At the DFT (r2SCAN) level, UPdPt6 (P4/mmm) shows a minimum Pt–Pt interatomic distance of 2.83 Å, a NN Pd–Pt separation of 2.84 Å and a NN U–Pt separation of 2.84 Å. At the DFT (r2SCAN) level, Li2CaTa2O7 (Cmcm) shows a NN Ta–O separation of 1.86 Å, a NN Li–O separation of 1.96 Å and a NN Ca–O separation of 2.31 Å. According to r²SCAN+U, CrK₂CsO₄ (I-42m) has a NN Cr–O separation of 1.71 Å, a NN K–O separation of 2.61 Å and a NN Cs–O separation of 3.22 Å. According to r²SCAN+rVV10, CdRbCl₂F (P4/mmm) has a NN Cd–F separation of 2.17 Å, a NN Cd–Cl separation of 2.62 Å and a NN Rb–Cl separation of 3.40 Å. According to r²SCAN+rVV10, C9H8MnO8 (P-1) has a NN H–O separation of 0.99 Å, a NN H–C separation of 1.08 Å, a NN C–O separation of 1.24 Å, a minimum C–C interatomic distance of 1.38 Å and a NN Mn–O separation of 2.08 Å. At the DFT (r2SCAN) level, Hf2SnB (R-3m) shows a NN Hf–B separation of 2.35 Å and a NN Hf–Sn separation of 3.12 Å. According to DFT (r2SCAN), InCoLa₅ (P4/mmm) has a NN La–Co separation of 3.00 Å, a minimum La–La interatomic distance of 3.18 Å and a NN La–In separation of 3.59 Å. According to DFT (r2SCAN), AlFeGd₃S₇ (P6₃) has a NN Al–S separation of 2.23 Å, a NN Fe–S separation of 2.48 Å and a NN Gd–S separation of 2.79 Å. According to r²SCAN+U, Fe₂P₂O₇ (C2/m) has a NN P–O separation of 1.52 Å and a NN Fe–O separation of 2.07 Å. According to DFT (r2SCAN), RuK₂Te₃O₁₂ (R-3m) has a NN Te–O separation of 1.89 Å, a NN Ru–O separation of 1.97 Å and a NN K–O separation of 2.96 Å. At the DFT (r2SCAN) level, Au5Zn4Sn (P4/mmm) shows a NN Au–Zn separation of 2.73 Å and a NN Au–Sn separation of 3.08 Å. At the DFT (r2SCAN) level, AcRb₃Sb₂O₆ (P-3m1) shows a NN Sb–O separation of 1.94 Å, a NN Ac–O separation of 2.48 Å and a NN Rb–O separation of 3.05 Å. According to r²SCAN+U, NpNiF₆ (Fm-3m) has a NN Ni–F separation of 1.99 Å and a NN Np–F separation of 2.17 Å. At the r²SCAN+rVV10 level, Cd₄RbAsP₂ (R-3m) shows a NN Cd–P separation of 2.57 Å, a NN Cd–As separation of 2.80 Å and a NN Rb–P separation of 3.47 Å. According to r²SCAN+rVV10, TlGe₃Br₇ (C2/m) has a NN Ge–Br separation of 2.77 Å and a NN Tl–Br separation of 3.40 Å. At the DFT (r2SCAN) level, ZnCo₂Ti (P4/mmm) shows a NN Co–Zn separation of 2.53 Å and a NN Ti–Co separation of 2.53 Å.